First-principles data

* LaCuO2 (01-12) [R-3m] covered by tungsten (100) [Im-3m]: r2SCAN+rVV10 (remark: this method failed a lab check: work of separation) work of separation 2.59 J/m²